Task: estimate the HSE06 on r2SCAN+rVV10 geometries result for a bilayer of GaSe-type GaInS2 (S-In-Ga-S from the bottom) on GaSe-type GaInS2 (S-Ga-In-S from the bottom) in AbbA CbbC stacking (sites lettered from the bottom, anions in capitals) (remark: not checked against measurements).
Answer: computed bandgap 2.48 eV

Q: What does HSE06 on r2SCAN+rVV10 geometries give for (Be, Ge)-codoped GaN in the rocksalt structure (12.5% and 12.5% of cation sites, respectively) (stress-free, one quasi-random Ga36Be6Ge6N48 cell) (remark: this method missed its lab check)?
A: The computed bandgap (counting any defect levels) is 2.21 eV.

Task: estimate the r2SCAN+rVV10 result for Ca/Mo co-doped tetragonal ZrO2 (P42/nmc) with 6.25% Ca and 6.25% Mo on the cation sites (stress-free, one quasi-random Zr28Ca2Mo2O64 cell) (remark: not checked against measurements).
Answer: computed bandgap (counting any defect levels) 2.53 eV

Q: What does HSE06 on r2SCAN+rVV10 geometries give for Mg/Mo co-doped tetragonal ZrO2 (P42/nmc) with 6.25% Mg and 6.25% Mo on the cation sites (stress-free, one quasi-random Zr28Mg2Mo2O64 cell) (remark: not checked against measurements)?
A: The computed bandgap (counting any defect levels) is 3.55 eV.